the gas-phase reaction Sn(hfac)2 + H2O → Sn(OH)(hfac) + Hhfac (hfac: hexafluoroacetylacetonato) was studied in ωB97M-V//PBE0-D3(BJ) (remark: not checked against measurements; the saddle lies below the separated products; the barrier from the reactants' complex may be much higher), where its enthalpy of activation at 298 K (one step, relative to separated reactants) equals 38.9 kJ/mol, its one-step Gibbs free energy barrier at 298 K and 1 bar relative to the separated reactants equals 83 kJ/mol, its one-step Gibbs free energy barrier at 500 K and 1 bar relative to the separated reactants equals 115 kJ/mol and its one-step Gibbs free energy barrier at 700 K and 1 bar relative to the separated reactants equals 147 kJ/mol.
Within r2SCAN meta-GGA, a Zn atom (bonded to 4 O; to 5 O without the defect; 2.38 Å from the defect) at an O vacancy holding one H (charge +1; as H on metal; the missing O was bonded to 1 In, 2 Ga and 1 Zn; nearest metals Ga at 1.8 Å, Ga at 2.1 Å, In at 2.2 Å, Zn at 2.4 Å and Zn at 3.6 Å) in amorphous In-Ga-Zn oxide (In:Ga:Zn = 1:2:1) (remark: such values missed their lab check; a learned potential made the glass) is found to have a ⁶⁷Zn NMR quadrupolar coupling parameter C_Q of 25.1 MHz and an asymmetry η$_Q$ of the quadrupole coupling tensor of 0.64.